Simulation summary

Task: estimate the r2SCAN+rVV10 result for a Cl atom (bonded to 2 Al and 2 Ru of the surface) of reacted PCl3 (split into P (on Al and Ru) and 3 × Cl (on Al and Ru)) on bare RuAl(110) (coverage 1.00 per nm²) (remark: other products may be lower).
Answer: shortest bond length Cl-Al (to the surface) 2.42 Å, longest bond length Cl-Al (to the surface) 2.50 Å, shortest bond length Cl-Ru (to the surface) 2.63 Å, longest bond length Cl-Ru (to the surface) 2.77 Å and height above the adsorbate-free surface's top heavy atom 1.8 Å